First-principles data

compound	space group	system	functional	remark	valence-band discontinuity ΔE_v seen by holes from cubic SiC (HSE06 hybrid functional) [eV]
Ca2Ge7O16	P-4b2	(201) facet	band alignment (HSE06, as a correction to r²SCAN)	about 1.2 eV more on a face of like energy	1.61